Relaxed structures from a DFT study of Cd on Ge's site in Ge4SeS3 (P-1)

They can include metastable forms and reference structures, such as a clean host or a free molecule. Learned potentials proposed many of the starting structures, and made any amorphous part.

A periodic cell (CdGe31S24Se8, charge -1, atomic moments summing to 0.5 μB), relaxed in r2SCAN+rVV10 with forces of up to 0.11 eV/Å left:
64
Lattice="2.3529 -11.3034 -0.0003 -11.5463 -0.0593 -0.0006 -3.515 2.8268 -10.6645" pbc="T T T"
Ge -6.804 -7.351 -9.527
Ge -12.572 -7.475 -9.439
Ge -4.544 -4.659 -9.423
Ge -10.291 -4.642 -9.354
Ge -8.024 -1.786 -9.423
Ge -2.259 -1.756 -9.434
Ge -11.465 1.042 -9.383
Ge -5.661 0.986 -9.364
S -3.379 -7.898 -9.063
S -9.219 -7.845 -9.094
S -12.676 -5.049 -9.07
S -6.926 -4.978 -9.058
S -10.403 -2.212 -9.081
S -4.637 -2.192 -9.116
S -13.854 0.609 -9.07
S -8.07 0.627 -9.072
Se -6.301 -7.79 -7.021
S -3.985 -5.053 -7.044
S -9.763 -5.04 -6.995
S -10.94 0.628 -7.025
S -5.152 0.615 -7.001
Se -0.556 -7.772 -6.931
Se -7.528 -2.142 -6.926
Se -1.769 -2.12 -6.933
Ge -9.59 -7.448 -6.718
Ge -3.794 -7.445 -6.704
Ge -7.393 -4.664 -6.68
Ge -1.624 -4.653 -6.702
Ge -10.804 -1.774 -6.716
Ge -5.003 -1.793 -6.737
Ge -8.562 1.001 -6.715
Ge -2.778 1.006 -6.686
Ge -4.15 -9.5 -4.002
Ge -7.707 -6.761 -3.985
Ge -1.946 -6.755 -3.987
Ge -11.121 -3.895 -3.96
Ge -5.315 -3.871 -3.993
Ge -9.956 -9.498 -3.883
Ge -8.875 -1.092 -3.944
Ge -3.137 -1.098 -3.878
Se -5.189 -6.396 -3.771
S -7.557 -9.153 -3.704
S -1.84 -9.105 -3.651
Se -10.965 -6.417 -3.74
S -8.748 -3.499 -3.666
S -2.949 -3.521 -3.681
Se -12.16 -0.738 -3.729
Se -6.363 -0.732 -3.742
S -4.654 -9.157 -1.623
S -8.068 -6.31 -1.605
S -2.326 -6.335 -1.609
S -5.826 -3.551 -1.617
S -0.052 -3.475 -1.595
S -9.287 -0.66 -1.585
S 1.28 -9.083 -1.528
S -3.502 -0.839 -1.533
Ge -7.039 -9.528 -1.325
Ge -4.699 -6.748 -1.274
Ge -8.2 -3.911 -1.317
Ge -2.447 -3.907 -1.304
Ge -11.659 -1.112 -1.253
Ge -5.835 -1.147 -1.251
Ge -10.423 -6.79 -1.246
Cd -1.281 -9.536 -1.052

A periodic cell (CdGe31S24Se8, charge +1, atomic moments summing to 0.7 μB), relaxed in r2SCAN+rVV10:
64
Lattice="2.3529 -11.3034 -0.0003 -11.5463 -0.0593 -0.0006 -3.515 2.8268 -10.6645" pbc="T T T"
Ge -12.563 -7.479 -9.457
Ge -6.829 -7.333 -9.45
Ge -13.76 -1.83 -9.464
Ge -10.268 -4.639 -9.359
Ge -4.594 -4.638 -9.376
Ge -8.023 -1.786 -9.428
Ge -11.442 0.998 -9.399
Ge -5.68 0.966 -9.377
S -9.147 -7.857 -9.123
S -3.377 -7.912 -9.101
S -12.642 -5.057 -9.053
S -4.584 -2.261 -9.1
S -10.374 -2.227 -9.055
S -13.83 0.583 -9.083
S -8.075 0.617 -9.064
S -6.959 -4.954 -8.999
S -3.965 -5.056 -7.09
Se -6.31 -7.807 -7.016
S -9.769 -5.049 -6.997
Se -1.727 -2.151 -6.968
S -10.936 0.607 -7.031
S -5.124 0.592 -7.021
Se -0.513 -7.813 -6.949
Se -7.501 -2.138 -6.94
Ge -9.565 -7.455 -6.715
Ge -3.8 -7.454 -6.745
Ge -1.593 -4.67 -6.699
Ge -10.784 -1.784 -6.685
Ge -4.986 -1.798 -6.692
Ge -8.566 0.973 -6.697
Ge -2.75 0.969 -6.691
Ge -7.417 -4.649 -6.624
Ge -4.129 -9.483 -4.004
Ge -1.924 -6.759 -3.992
Ge -7.71 -6.747 -3.992
Ge -11.147 -3.881 -3.969
Ge -5.335 -3.849 -4.009
Ge -9.969 -9.473 -3.876
Ge -8.911 -1.063 -3.945
Ge -3.166 -1.065 -3.869
Se -5.201 -6.36 -3.779
S -7.569 -9.133 -3.686
Se -10.962 -6.389 -3.706
S -2.98 -3.489 -3.656
Se -12.199 -0.708 -3.702
Se -6.398 -0.703 -3.712
S -1.82 -9.102 -3.58
S -8.786 -3.464 -3.638
S -4.652 -9.137 -1.652
S -8.064 -6.281 -1.612
S -2.333 -6.316 -1.614
S -5.862 -3.518 -1.633
S -0.086 -3.464 -1.607
S -9.319 -0.655 -1.593
S 1.3 -9.051 -1.496
S -3.547 -0.837 -1.509
Ge -7.04 -9.519 -1.321
Ge -4.695 -6.731 -1.294
Ge -8.206 -3.898 -1.309
Ge -2.458 -3.898 -1.309
Ge -10.399 -6.755 -1.22
Ge -5.883 -1.13 -1.237
Ge -0.132 -1.048 -1.243
Cd -1.185 -9.592 -1.045

A periodic cell (CdGe31S24Se8), relaxed in r2SCAN+rVV10 with forces of up to 0.14 eV/Å left:
64
Lattice="2.3529 -11.3034 -0.0003 -11.5463 -0.0593 -0.0006 -3.515 2.8268 -10.6645" pbc="T T T"
Ge -12.569 -7.484 -9.477
Ge -6.818 -7.352 -9.47
Ge -13.758 -1.848 -9.46
Ge -8.032 -1.79 -9.456
Ge -10.28 -4.647 -9.376
Ge -4.582 -4.644 -9.402
Ge -11.428 0.991 -9.406
Ge -5.681 0.983 -9.406
S -9.143 -7.866 -9.138
S -3.379 -7.899 -9.116
S -12.663 -5.063 -9.089
S -4.604 -2.257 -9.146
S -10.402 -2.225 -9.098
S -13.827 0.579 -9.111
S -8.08 0.626 -9.093
S -6.956 -4.971 -9.038
S -3.977 -5.053 -7.091
S -5.131 0.595 -7.051
Se -6.313 -7.809 -7.027
Se -0.511 -7.811 -6.977
S -9.779 -5.049 -7.008
Se -7.524 -2.134 -6.954
Se -1.752 -2.14 -6.95
S -10.933 0.611 -7.038
Ge -3.803 -7.449 -6.752
Ge -9.568 -7.451 -6.735
Ge -1.603 -4.666 -6.729
Ge -7.421 -4.645 -6.659
Ge -10.791 -1.791 -6.725
Ge -5.005 -1.801 -6.742
Ge -8.555 0.966 -6.728
Ge -2.75 0.966 -6.736
Ge -4.131 -9.522 -4.05
Ge -7.697 -6.767 -3.997
Ge -1.913 -6.753 -4.016
Ge -11.101 -3.907 -3.987
Ge -5.295 -3.872 -4.01
Ge -8.868 -1.106 -3.98
Ge -9.925 -9.519 -3.914
Ge -3.112 -1.133 -3.907
Se -10.941 -6.428 -3.758
Se -5.174 -6.396 -3.815
Se -6.352 -0.744 -3.767
S -7.538 -9.162 -3.709
S -1.819 -9.111 -3.674
S -8.728 -3.512 -3.702
S -2.923 -3.543 -3.686
Se -12.145 -0.756 -3.736
S -4.615 -9.169 -1.689
S -2.306 -6.373 -1.641
S -8.043 -6.319 -1.624
S -5.818 -3.558 -1.635
S -0.018 -3.503 -1.617
S -9.256 -0.687 -1.611
S 1.332 -9.073 -1.531
S -3.507 -0.887 -1.532
Ge -8.189 -3.92 -1.351
Ge -6.991 -9.559 -1.345
Ge -10.397 -6.771 -1.263
Ge -4.683 -6.762 -1.327
Ge -2.407 -3.943 -1.317
Ge -5.857 -1.16 -1.276
Ge -11.622 -1.145 -1.264
Cd -1.137 -9.652 -1.213

A periodic cell (CdGe31S24Se8, charge -2), relaxed in r2SCAN+rVV10 with forces of up to 0.13 eV/Å left:
64
Lattice="2.3529 -11.3034 -0.0003 -11.5463 -0.0593 -0.0006 -3.515 2.8268 -10.6645" pbc="T T T"
Ge -6.816 -7.237 -9.824
Ge -4.598 -4.686 -9.527
Ge -8.019 -1.797 -9.399
Ge -2.346 -1.715 -9.416
Ge -11.549 1.109 -9.355
Ge -12.519 -7.547 -9.341
Ge -10.287 -4.676 -9.332
Ge -5.618 0.926 -9.3
S -12.66 -5.087 -9.067
S -6.941 -4.939 -9.141
S -10.406 -2.234 -9.082
S -4.695 -2.061 -9.095
S -8.055 0.603 -9.072
S -3.349 -7.96 -9.018
S -9.451 -7.86 -9.027
S -13.912 0.618 -9.012
Se -6.34 -7.784 -7.151
S -4.011 -5.09 -7.085
S -9.753 -5.06 -6.981
S -10.958 0.625 -7.021
Se -7.537 -2.184 -6.909
Se -1.785 -2.135 -6.937
S -5.196 0.609 -6.92
Se -0.651 -7.757 -6.82
Ge -9.642 -7.49 -6.706
Ge -3.861 -7.472 -6.697
Ge -7.376 -4.718 -6.73
Ge -1.671 -4.678 -6.719
Ge -10.816 -1.776 -6.735
Ge -5.006 -1.813 -6.742
Ge -8.582 1.049 -6.731
Ge -2.836 1.019 -6.601
Ge -4.068 -9.523 -3.974
Ge -7.662 -6.784 -3.986
Ge -1.92 -6.82 -3.962
Ge -11.118 -3.896 -3.958
Ge -5.305 -3.912 -3.997
Ge -9.914 -9.497 -3.888
Ge -8.871 -1.099 -3.937
Ge -3.132 -1.133 -3.894
S -7.498 -9.167 -3.686
Se -10.947 -6.413 -3.718
Se -5.155 -6.429 -3.739
S -2.943 -3.571 -3.701
S -8.748 -3.507 -3.65
Se -6.362 -0.756 -3.739
Se -12.153 -0.742 -3.723
S -1.782 -9.157 -3.587
S -8.052 -6.314 -1.602
S -2.302 -6.345 -1.577
S -5.818 -3.585 -1.615
S -0.059 -3.479 -1.59
S -3.458 -0.889 -1.559
S -9.276 -0.665 -1.57
S -4.616 -9.197 -1.539
S 1.34 -9.106 -1.544
Ge -7.023 -9.536 -1.285
Ge -8.191 -3.924 -1.296
Ge -2.457 -3.908 -1.31
Ge -5.783 -1.179 -1.262
Ge -10.394 -6.821 -1.234
Ge -4.664 -6.775 -1.221
Ge -11.661 -1.113 -1.246
Cd -1.178 -9.571 -0.872

A periodic cell (CdGe71S54Se18, charge -1, atomic moments summing to 0.6 μB), relaxed in r2SCAN+rVV10:
144
Lattice="6.8548 8.5378 -10.6638 6.9353 8.5062 10.6651 10.3842 -8.4173 -10.6642" pbc="T T T"
Se 17.825 0.824 -17.603
Ge 14.568 1.171 -17.383
Ge 14.27 -0.901 -14.658
Ge 16.47 1.845 -14.637
Ge 13.09 4.731 -14.644
Ge 18.85 4.754 -14.637
Se 13.228 2.204 -14.411
S 16.57 -0.5 -14.295
S 15.449 5.105 -14.331
S 21.222 5.141 -14.334
S 13.748 -0.583 -12.28
S 10.323 2.24 -12.25
S 16.073 2.276 -12.256
S 12.601 5.049 -12.273
S 18.364 5.091 -12.274
S 11.48 -3.403 -12.246
Ge 11.371 -0.978 -11.963
Ge 10.216 4.656 -11.972
Ge 15.971 4.691 -11.966
Ge 13.705 1.831 -11.924
Ge 12.544 7.466 -11.913
Ge 18.301 7.505 -11.918
Ge 15.12 -1.573 -9.517
Ge 10.489 -7.328 -9.423
Ge 12.817 -4.488 -9.383
Ge 9.321 -1.683 -9.418
Ge 11.64 1.138 -9.362
Ge 17.357 1.125 -9.445
Ge 8.136 3.973 -9.405
Ge 13.906 3.996 -9.418
Ge 19.661 4.02 -9.437
Ge 10.455 6.787 -9.354
Ge 16.238 6.808 -9.362
Ge 22.002 6.843 -9.361
S 10.427 -4.912 -9.073
S 12.689 -2.074 -9.122
S 9.256 0.737 -9.064
S 14.993 0.798 -9.052
S 11.531 3.56 -9.084
S 17.288 3.601 -9.126
S 13.846 6.411 -9.064
S 19.617 6.444 -9.071
S 10.358 9.208 -9.075
S 16.134 9.231 -9.079
S 21.907 9.265 -9.085
S 8.069 6.389 -9.046
S 7.572 -4.963 -7.004
S 6.403 0.682 -7.002
S 12.157 0.725 -7.005
S 5.204 6.346 -7.005
S 10.985 6.379 -7.002
S 16.759 6.397 -7.005
Se 9.801 -2.064 -6.934
Se 8.617 3.584 -6.921
Se 14.389 3.62 -6.928
Se 20.152 3.636 -6.942
Se 13.224 9.263 -6.927
Se 18.994 9.292 -6.932
Ge 12.318 -1.689 -6.762
Ge 16.907 3.988 -6.756
Ge 9.942 -4.592 -6.703
Ge 6.562 -1.724 -6.712
Ge 8.767 1.054 -6.694
Ge 14.518 1.096 -6.681
Ge 5.344 3.939 -6.709
Ge 11.125 3.976 -6.719
Ge 7.57 6.715 -6.668
Ge 13.354 6.74 -6.696
Ge 19.129 6.763 -6.701
Ge 9.949 9.641 -6.709
Ge 15.736 9.632 -6.71
Ge 14.219 -0.995 -3.956
Ge 5.061 1.832 -3.982
Ge 10.811 1.894 -3.956
Ge 16.597 1.919 -3.971
Ge 15.414 7.569 -3.96
Ge 17.649 10.333 -3.955
Ge 14.252 13.217 -3.968
Ge 8.45 -1.031 -3.946
Ge 7.239 4.625 -3.851
Ge 13.03 4.666 -3.931
Ge 18.835 4.693 -3.942
Ge 9.635 7.575 -3.868
Ge 11.886 10.308 -3.945
Se 5.194 -0.694 -3.739
Se 10.959 -0.631 -3.734
Se 16.732 -0.609 -3.739
S 7.425 2.186 -3.678
S 13.18 2.26 -3.653
S 18.961 2.28 -3.662
Se 4.019 4.975 -3.724
Se 9.765 5.03 -3.709
Se 15.544 5.04 -3.734
S 12.044 7.906 -3.666
S 17.78 7.934 -3.663
Se 8.612 10.653 -3.728
Se 14.4 10.694 -3.739
S 16.619 13.579 -3.661
S 2.273 -0.655 -1.578
S 8.052 -0.636 -1.582
S 13.82 -0.58 -1.586
S 4.548 2.128 -1.611
S 10.321 2.211 -1.595
S 16.101 2.242 -1.607
S 12.638 5.078 -1.566
S 14.943 7.894 -1.599
S 11.511 10.749 -1.579
S 13.762 13.55 -1.602
S 6.874 4.858 -1.508
S 9.313 7.901 -1.526
Ge 2.171 1.764 -1.31
Ge 7.927 1.8 -1.317
Ge 13.716 1.839 -1.304
Ge 16.049 4.663 -1.253
Ge 12.538 7.507 -1.309
Ge 11.373 13.152 -1.314
Ge 4.542 4.541 -1.24
Ge 10.263 4.634 -1.246
Ge 9.149 10.253 -1.241
Ge 14.885 10.305 -1.25
Ge 13.693 15.961 -1.248
Cd 6.73 7.475 -1.016
Ge 11.648 1.137 1.244
Ge 10.519 6.767 1.242
Ge 5.879 1.107 1.25
Ge 8.239 3.881 1.301
Ge 13.986 3.958 1.305
Ge 12.808 9.608 1.309
S 5.835 3.519 1.61
S 11.599 3.554 1.61
S 8.169 6.288 1.599
S 13.883 6.372 1.588
S 10.428 9.196 1.609
S 12.7 12.031 1.589
S 2.958 3.508 3.644
S 7.552 9.127 3.596
S 8.745 3.492 3.672
Se 5.223 6.39 3.658
Se 10.985 6.402 3.739
Ge 5.325 3.871 3.959
Ge 11.109 3.877 3.975
Ge 7.722 6.745 3.956
Ge 9.906 9.524 3.955
Ge 9.62 7.444 6.718

A periodic cell (CdGe71S54Se18), relaxed in r2SCAN+rVV10:
144
Lattice="6.8548 8.5378 -10.6638 6.9353 8.5062 10.6651 10.3842 -8.4173 -10.6642" pbc="T T T"
Se 17.81 0.817 -17.574
Ge 14.559 1.169 -17.361
Ge 14.266 -0.9 -14.622
Ge 16.478 1.834 -14.61
Ge 13.085 4.745 -14.634
Ge 18.845 4.762 -14.609
Se 13.217 2.217 -14.417
S 15.456 5.1 -14.327
S 21.22 5.146 -14.328
S 16.562 -0.502 -14.163
S 13.719 -0.567 -12.268
S 10.316 2.228 -12.255
S 16.048 2.283 -12.257
S 12.59 5.044 -12.257
S 11.476 -3.412 -12.244
S 18.352 5.09 -12.244
Ge 11.345 -0.983 -11.962
Ge 10.203 4.646 -11.966
Ge 15.954 4.698 -11.961
Ge 13.668 1.849 -11.937
Ge 12.537 7.458 -11.903
Ge 18.293 7.502 -11.905
Ge 10.488 -7.333 -9.408
Ge 12.85 -4.527 -9.377
Ge 9.307 -1.667 -9.431
Ge 15.082 -1.532 -9.433
Ge 11.621 1.158 -9.352
Ge 17.308 1.161 -9.377
Ge 8.129 3.979 -9.396
Ge 13.881 4.017 -9.413
Ge 19.701 4.009 -9.432
Ge 16.218 6.818 -9.37
Ge 10.452 6.794 -9.341
Ge 22.01 6.849 -9.348
S 10.453 -4.911 -9.079
S 12.768 -2.066 -9.127
S 9.239 0.747 -9.066
S 17.298 3.538 -9.116
S 11.509 3.577 -9.063
S 8.066 6.393 -9.055
S 13.83 6.429 -9.063
S 19.62 6.429 -9.079
S 10.341 9.217 -9.057
S 16.128 9.23 -9.063
S 21.898 9.274 -9.067
S 14.943 0.836 -9.007
S 7.581 -4.963 -6.995
Se 9.832 -2.075 -6.951
S 6.383 0.69 -6.986
S 12.122 0.732 -6.981
S 5.198 6.347 -6.982
S 10.969 6.382 -6.981
S 16.76 6.364 -7.019
Se 8.599 3.583 -6.907
Se 14.365 3.639 -6.914
Se 20.143 3.631 -6.93
Se 13.204 9.269 -6.92
Se 18.982 9.272 -6.926
Ge 9.96 -4.607 -6.706
Ge 6.543 -1.711 -6.688
Ge 12.326 -1.668 -6.721
Ge 8.754 1.055 -6.688
Ge 5.333 3.945 -6.682
Ge 11.102 3.982 -6.688
Ge 16.882 3.971 -6.716
Ge 7.574 6.701 -6.679
Ge 13.341 6.743 -6.686
Ge 19.132 6.739 -6.706
Ge 9.934 9.627 -6.684
Ge 15.716 9.635 -6.691
Ge 14.473 1.125 -6.624
Ge 8.46 -1.038 -3.951
Ge 5.051 1.84 -3.958
Ge 15.41 7.571 -3.952
Ge 17.643 10.325 -3.964
Ge 14.245 13.219 -3.954
Ge 14.217 -0.991 -3.947
Ge 10.803 1.896 -3.94
Ge 16.58 1.93 -3.949
Ge 7.24 4.615 -3.855
Ge 13.036 4.666 -3.937
Ge 18.834 4.687 -3.94
Ge 11.884 10.307 -3.944
Se 16.728 -0.602 -3.754
Ge 9.625 7.576 -3.849
Se 5.194 -0.685 -3.729
Se 10.965 -0.635 -3.729
S 7.422 2.188 -3.663
S 13.179 2.259 -3.653
S 18.951 2.277 -3.66
Se 4.016 4.977 -3.708
Se 9.755 5.033 -3.682
Se 15.549 5.043 -3.726
S 12.029 7.908 -3.656
S 17.78 7.927 -3.664
Se 8.613 10.656 -3.707
Se 14.392 10.695 -3.729
S 16.617 13.574 -3.659
S 2.266 -0.667 -1.585
S 8.054 -0.651 -1.586
S 13.817 -0.59 -1.583
S 4.521 2.125 -1.587
S 10.316 2.202 -1.571
S 16.091 2.234 -1.583
S 12.639 5.066 -1.571
S 14.933 7.887 -1.585
S 11.501 10.746 -1.576
S 13.752 13.545 -1.587
S 6.85 4.824 -1.489
S 9.316 7.915 -1.479
Ge 2.145 1.748 -1.306
Ge 7.923 1.779 -1.298
Ge 13.705 1.831 -1.297
Ge 12.536 7.497 -1.294
Ge 11.367 13.151 -1.307
Ge 13.682 15.955 -1.259
Ge 4.501 4.522 -1.228
Ge 10.265 4.619 -1.224
Ge 16.041 4.654 -1.239
Ge 9.142 10.275 -1.224
Ge 14.875 10.299 -1.239
Cd 6.839 7.361 -0.986
Ge 10.53 6.786 1.241
Ge 5.864 1.108 1.254
Ge 11.652 1.134 1.252
Ge 8.226 3.881 1.3
Ge 13.995 3.961 1.314
Ge 12.815 9.628 1.317
S 5.825 3.523 1.61
S 11.605 3.551 1.606
S 8.161 6.305 1.593
S 13.881 6.385 1.605
S 10.433 9.206 1.608
S 12.687 12.048 1.612
S 7.543 9.152 3.588
S 2.954 3.497 3.663
S 8.739 3.497 3.671
Se 5.205 6.381 3.658
Se 10.976 6.391 3.742
Ge 7.705 6.758 3.945
Ge 5.324 3.846 3.962
Ge 11.112 3.862 3.973
Ge 9.917 9.526 3.955
Ge 9.625 7.437 6.714

A periodic cell (CdGe71S54Se18, charge -2), relaxed in r2SCAN+rVV10:
144
Lattice="6.8548 8.5378 -10.6638 6.9353 8.5062 10.6651 10.3842 -8.4173 -10.6642" pbc="T T T"
Ge 14.565 1.153 -17.348
Ge 14.32 -0.912 -14.617
Ge 16.504 1.809 -14.617
Ge 13.098 4.714 -14.626
Ge 18.848 4.756 -14.64
Se 13.259 2.188 -14.365
S 21.223 5.146 -14.361
S 16.612 -0.533 -14.279
S 15.452 5.09 -14.303
S 12.586 5.048 -12.259
S 18.377 5.101 -12.265
S 11.48 -3.428 -12.241
S 13.769 -0.592 -12.194
S 10.323 2.242 -12.249
S 16.104 2.275 -12.228
Ge 10.206 4.657 -11.969
Ge 11.377 -1.008 -11.902
Ge 13.727 1.844 -11.862
Ge 15.992 4.686 -11.934
Ge 12.533 7.465 -11.906
Ge 18.301 7.51 -11.915
Ge 15.118 -1.405 -9.911
Ge 17.305 1.143 -9.594
Ge 10.479 -7.332 -9.398
Ge 12.716 -4.409 -9.391
Ge 8.148 3.966 -9.402
Ge 13.94 3.996 -9.398
Ge 19.629 4.079 -9.434
Ge 9.386 -1.749 -9.342
Ge 11.67 1.115 -9.336
Ge 10.468 6.794 -9.345
Ge 16.282 6.796 -9.318
Ge 22.013 6.844 -9.34
S 14.983 0.874 -9.174
S 12.402 -2.078 -9.096
S 9.298 0.691 -9.061
S 11.556 3.552 -9.073
S 17.279 3.777 -9.11
S 13.881 6.406 -9.057
S 10.368 9.214 -9.072
S 21.904 9.256 -9.056
S 10.35 -4.943 -9.048
S 8.083 6.381 -9.048
S 19.633 6.489 -9.044
S 16.14 9.241 -9.048
Se 15.569 -1.997 -7.177
S 7.54 -4.99 -6.962
S 6.43 0.659 -6.993
S 12.191 0.703 -6.997
S 5.222 6.326 -6.992
S 11.005 6.369 -6.996
Se 8.632 3.562 -6.926
Se 14.411 3.59 -6.921
S 16.757 6.453 -6.942
Se 7.451 9.231 -6.919
Se 13.233 9.244 -6.92
Se 18.995 9.297 -6.898
Se 9.717 -2.078 -6.832
Ge 12.278 -1.734 -6.776
Ge 14.571 1.038 -6.757
Ge 16.926 4.025 -6.766
Ge 9.904 -4.61 -6.661
Ge 6.557 -1.755 -6.693
Ge 8.797 1.027 -6.698
Ge 5.336 3.915 -6.71
Ge 11.143 3.963 -6.718
Ge 7.593 6.699 -6.668
Ge 13.381 6.721 -6.691
Ge 19.135 6.774 -6.664
Ge 15.744 9.629 -6.684
Ge 9.958 9.68 -6.715
Ge 14.226 -0.994 -3.993
Ge 5.06 1.815 -3.992
Ge 16.59 1.934 -3.98
Ge 11.92 10.31 -3.978
Ge 14.241 13.232 -3.977
Ge 8.441 -1.042 -3.931
Ge 10.8 1.901 -3.946
Ge 7.261 4.594 -3.881
Ge 13.04 4.671 -3.934
Ge 18.857 4.692 -3.947
Ge 9.668 7.577 -3.892
Ge 15.444 7.58 -3.94
Ge 17.689 10.311 -3.943
Se 16.735 -0.599 -3.761
Se 5.185 -0.706 -3.735
Se 10.954 -0.627 -3.725
S 7.433 2.148 -3.704
S 13.177 2.262 -3.657
S 18.959 2.281 -3.673
Se 4.044 4.971 -3.717
Se 9.784 5.028 -3.725
Se 15.556 5.048 -3.72
S 12.082 7.906 -3.693
Se 8.635 10.655 -3.728
Se 14.421 10.71 -3.736
S 16.608 13.583 -3.663
S 17.819 7.922 -3.617
S 2.257 -0.657 -1.589
S 8.041 -0.641 -1.576
S 13.82 -0.585 -1.613
S 4.547 2.1 -1.613
S 10.302 2.221 -1.585
S 16.095 2.231 -1.605
S 12.634 5.084 -1.576
S 14.948 7.894 -1.585
S 11.537 10.754 -1.606
S 13.751 13.559 -1.602
S 6.925 4.805 -1.548
S 9.376 7.886 -1.548
Ge 2.166 1.762 -1.311
Ge 7.901 1.815 -1.328
Ge 13.707 1.833 -1.31
Ge 10.248 4.644 -1.252
Ge 12.533 7.519 -1.322
Ge 11.367 13.157 -1.33
Ge 13.673 15.968 -1.266
Ge 4.589 4.508 -1.233
Ge 16.038 4.648 -1.239
Ge 9.189 10.238 -1.241
Ge 14.885 10.299 -1.245
Cd 6.837 7.454 -0.955
Ge 5.899 1.101 1.258
Ge 11.642 1.147 1.273
Ge 8.264 3.855 1.326
Ge 13.965 3.96 1.337
Ge 10.565 6.726 1.28
Ge 12.826 9.587 1.319
S 5.849 3.497 1.58
S 11.575 3.557 1.629
S 8.226 6.249 1.619
S 13.87 6.353 1.623
S 10.453 9.174 1.589
S 12.713 12.019 1.595
S 7.528 9.122 3.514
S 2.932 3.536 3.626
S 8.731 3.49 3.699
Se 9.762 12.042 3.714
Se 10.967 6.399 3.78
Ge 5.3 3.955 3.916
Ge 7.633 6.758 3.948
Ge 9.863 9.501 3.922
Ge 11.093 3.877 4.004
Ge 9.611 7.444 6.702

A periodic cell (CdGe71S54Se18), relaxed in r2SCAN+rVV10:
144
Lattice="6.8548 8.5378 -10.6638 6.9353 8.5062 10.6651 10.3842 -8.4173 -10.6642" pbc="T T T"
Se 17.815 0.816 -17.586
Ge 14.57 1.161 -17.378
Ge 14.273 -0.898 -14.637
Ge 16.469 1.852 -14.608
Ge 13.093 4.743 -14.648
Ge 18.852 4.76 -14.632
Se 13.22 2.217 -14.423
S 15.457 5.108 -14.339
S 21.223 5.152 -14.339
S 16.565 -0.49 -14.173
S 13.725 -0.569 -12.288
S 16.043 2.288 -12.254
S 12.595 5.044 -12.278
S 18.354 5.093 -12.274
S 11.472 -3.413 -12.24
S 10.312 2.232 -12.246
Ge 11.356 -0.985 -11.957
Ge 10.211 4.652 -11.973
Ge 15.959 4.706 -11.974
Ge 13.669 1.852 -11.945
Ge 12.536 7.46 -11.91
Ge 18.291 7.506 -11.917
Ge 10.494 -7.338 -9.417
Ge 12.862 -4.536 -9.391
Ge 9.316 -1.663 -9.444
Ge 15.104 -1.532 -9.441
Ge 17.315 1.146 -9.388
Ge 11.626 1.154 -9.362
Ge 8.137 3.98 -9.395
Ge 13.893 4.016 -9.418
Ge 19.715 4.002 -9.44
Ge 16.22 6.816 -9.385
Ge 22.015 6.849 -9.361
Ge 10.456 6.788 -9.345
S 12.795 -2.072 -9.151
S 10.464 -4.912 -9.078
S 9.247 0.75 -9.055
S 17.314 3.524 -9.143
S 11.526 3.572 -9.082
S 13.834 6.432 -9.062
S 19.628 6.428 -9.081
S 10.353 9.208 -9.069
S 16.137 9.225 -9.074
S 21.907 9.273 -9.084
S 14.953 0.838 -9.006
S 8.071 6.393 -9.042
S 7.59 -4.967 -7.003
Se 9.847 -2.082 -6.97
S 6.388 0.69 -6.993
S 12.132 0.722 -6.997
S 5.199 6.348 -6.996
S 10.978 6.373 -6.989
S 16.771 6.351 -7.04
Se 8.612 3.582 -6.912
Se 14.379 3.637 -6.925
Se 13.208 9.265 -6.921
Se 18.99 9.264 -6.932
Ge 9.966 -4.607 -6.711
Ge 6.555 -1.716 -6.704
Ge 12.341 -1.681 -6.749
Ge 8.754 1.06 -6.683
Ge 5.346 3.944 -6.698
Ge 11.121 3.971 -6.708
Ge 16.903 3.957 -6.747
Ge 7.568 6.707 -6.672
Ge 13.345 6.739 -6.691
Ge 19.135 6.735 -6.713
Ge 9.944 9.618 -6.7
Ge 15.726 9.628 -6.703
Ge 14.475 1.126 -6.63
Ge 5.055 1.84 -3.971
Ge 10.805 1.897 -3.955
Ge 16.584 1.93 -3.967
Ge 15.413 7.572 -3.953
Ge 17.64 10.328 -3.952
Ge 14.255 13.22 -3.971
Ge 8.45 -1.028 -3.946
Ge 14.209 -0.982 -3.949
Ge 13.024 4.679 -3.922
Ge 18.827 4.697 -3.935
Ge 9.629 7.577 -3.851
Ge 11.881 10.313 -3.935
Se 16.727 -0.599 -3.772
Ge 7.231 4.635 -3.838
Se 5.196 -0.682 -3.734
Se 10.962 -0.628 -3.737
S 7.417 2.207 -3.666
S 13.175 2.268 -3.656
S 18.95 2.283 -3.666
Se 4.015 4.98 -3.715
Se 9.753 5.041 -3.681
Se 15.544 5.047 -3.732
S 17.779 7.93 -3.653
Se 8.61 10.661 -3.721
Se 14.392 10.7 -3.732
S 16.622 13.578 -3.664
S 12.029 7.91 -3.646
S 2.258 -0.662 -1.584
S 8.048 -0.644 -1.58
S 13.814 -0.584 -1.585
S 4.518 2.128 -1.605
S 10.31 2.206 -1.593
S 16.09 2.232 -1.606
S 12.633 5.071 -1.556
S 14.931 7.889 -1.596
S 11.488 10.755 -1.574
S 13.752 13.551 -1.611
S 6.846 4.841 -1.475
S 9.295 7.918 -1.493
Ge 2.144 1.753 -1.315
Ge 7.918 1.788 -1.306
Ge 13.705 1.836 -1.305
Ge 12.534 7.503 -1.288
Ge 11.367 13.16 -1.322
Ge 13.676 15.962 -1.279
Ge 4.5 4.528 -1.237
Ge 10.26 4.626 -1.228
Ge 16.038 4.654 -1.25
Ge 9.129 10.28 -1.242
Ge 14.875 10.304 -1.245
Cd 6.803 7.39 -0.981
Ge 10.54 6.781 1.236
Ge 5.873 1.104 1.256
Ge 11.659 1.129 1.252
Ge 8.228 3.876 1.292
Ge 13.998 3.959 1.312
Ge 12.821 9.626 1.315
S 5.83 3.52 1.616
S 11.612 3.549 1.615
S 8.178 6.297 1.581
S 13.896 6.384 1.591
S 10.44 9.204 1.614
S 12.7 12.046 1.599
S 2.96 3.49 3.647
Se 5.217 6.375 3.643
S 7.552 9.141 3.574
S 8.746 3.492 3.66
Se 10.989 6.387 3.733
Se 9.767 12.048 3.725
Ge 7.722 6.742 3.925
Ge 5.324 3.844 3.96
Ge 11.115 3.861 3.977
Ge 9.916 9.528 3.953
Ge 9.622 7.444 6.718
